At the DFT (PBEsol) level, Cd3HgS3Se (space group Pm) (-1.5% uniaxial strain along [001]) shows a m_h* (harmonic average over directions) of 0.151 m_0, an E_strain of 0.927 meV per atom and a uniaxial stress σ (positive in tension) of -0.677 GPa.

At the AM05 level, YScInN3 (space group P3m1) (+2.4% shear strain between [11-20] and [0001]) (remark: doubtful) shows a m_h* (harmonic average over directions) of 0.512 m_0.

According to PBE+D3(BJ), ordered Se₁.₅S₅.₅As (space group P1̄) (-0.8% [001] uniaxial strain) has a m_h* (harmonic average over directions) of 1.216 m_0, an E_strain of 0.187 meV per atom and a uniaxial stress σ (positive in tension) of -0.280 GPa.

According to DFT (PBEsol), InGaO3 (space group R-3) (-1.6% uniaxial strain along [1-100]) (remark: doubtful) has a m_h* (harmonic average over directions) of 1.516 m_0.

According to r²SCAN+rVV10, ordered Cd₀.₅Hg₀.₂₅Zn₀.₂₅Te (space group P3m1) has a m_h* (harmonic average over directions) of 0.153 m_0.

According to DFT (PBE), GeHf₂O₆ (space group C2) (remark: doubtful) has a m_h* (harmonic average over directions) of 3.444 m_0.

According to DFT (r2SCAN), Ba₃HfTi₂O₉ (space group Pmm2) (remark: doubtful) has a m_h* (harmonic average over directions) of 1.303 m_0.

According to DFT (r2SCAN), ordered MgGe₀.₅Si₀.₅N₂ (space group Pc) (shear strain of +4.5% between the [100] and [010] directions) has a m_h* (harmonic average over directions) of 1.700 m_0, an E_strain of 6.030 meV per atom and a shear stress of 3.839 GPa.